r2SCAN on r2SCAN+rVV10 geometries gives a surface Ta atom (bonded to 10 Ta, and to Cl of the adsorbate; 0.1 Å above the adsorbate-free surface's top heavy atom; one of 6 alike) beside reacted SiCl4 (split into ClSi (on Ta) and 3 × Cl (on Ta)) on bare Ta(110) (coverage 0.81 per nm²) (remark: other products may be lower) an atoms-in-molecules (AIM) charge on Ta in the ground state of 0.06 e, a Ta Bader charge (core-hole state, incl. hole charge) of -0.62 e and an initial-state Ta 4f7/2 CLS range over like atoms (max − min) of 0.20 eV.

DFT-r2SCAN gives Ta_i diffusion in NbC in Fm-3m, no. 225 a q_Bader(Ta) at the transition state of 1.32 e, a magnetic moment of Ta at the transition state of 0 Bohr magnetons, a transition-state relaxation volume of 28.3 Å3, a shortest Ta-C interatomic distance at the saddle point of 2.02 Å and a shortest Ta-Nb interatomic distance at the saddle point of 2.34 Å.

DFT-r2SCAN gives an Ta atom inserted into amorphous Ni50Zr50 (relaxed from the largest voids, mean over sites) (remark: a learned potential made the glass) an atoms-in-molecules (AIM) charge on Ta in its relaxed site of 0.09 e, a Bader atomic volume of Ta in the relaxed resting position of 19.8 Å3, a Ta magmom, relaxed site of 0 Bohr magnetons and a d_min(Ta–X) at rest, X = any neighbouring atom of 2.48 Å.

r2SCAN on r2SCAN+rVV10 geometries gives a surface Ta atom (bonded to 5 N, and to Cl of the adsorbate; 0.6 Å below the adsorbate-free surface's top heavy atom) beside reacted SiCl2 (split into ClSi (on N and Ta) and Cl (on Ta)) on distorted form of the adsorbate-free c-TaN(100) surface (coverage 0.65 per nm²) (remark: the thin slab distorts; the surface is metastable, as it has a lower form; includes a rearrangement of the slab; other products may be lower) an atoms-in-molecules (AIM) charge on Ta in the ground state of 2.12 e and a Ta Bader charge (core-hole state, incl. hole charge) of 1.61 e.

r2SCAN on r2SCAN+rVV10 geometries predicts that a Ta atom (in C8H24N4Ta; bonded to 4 N, and to Ge of the surface) of the adsorbed product of the step Ta(NMe2)5 → Ta(NMe2)4* + NMe2* on Ge(100)-p(2×2) (clean, buckled dimers) (coverage 0.78 per nm²) (remark: the product may have lower forms) has an atoms-in-molecules (AIM) charge on Ta in the ground state of 2.32 e.

DFT-r2SCAN gives a C–Ta defect pair (CO–TaHf) in monoclinic HfO2 in P21/c, no. 14 (charge +3, on the O site with 3 Hf at 2.04 to 2.14 Å, atom: Ta with 6 O at 1.96 to 2.29 Å and 1 C at 2.03 Å, part of the defect) a QTAIM atomic charge of Ta in the ground state of 2.68 e.

DFT-r2SCAN gives Ta_i diffusion in Pd2Si in P-62m, no. 189 a net atomic charge of Ta from Bader analysis, lowest-energy state of 1.32 e, a μ(Ta) in the lowest-energy state of 0 Bohr magnetons, a ground-state relaxation volume of 21.0 Å3, a closest Ta-Pd contact in the lowest-energy structure of 2.51 Å and a closest Ta-Si contact in the lowest-energy structure of 2.58 Å.

DFT-r2SCAN predicts that an Ta atom inserted into amorphous TiB2 (relaxed from the largest voids, mean over sites) (remark: a learned potential made the glass) has an atoms-in-molecules (AIM) charge on Ta in its relaxed site of 1.20 e, a Bader atomic volume of Ta in the relaxed resting position of 13.7 Å3, a Ta magmom, relaxed site of 0 Bohr magnetons and a d_min(Ta–X) at rest, X = any neighbouring atom of 2.26 Å.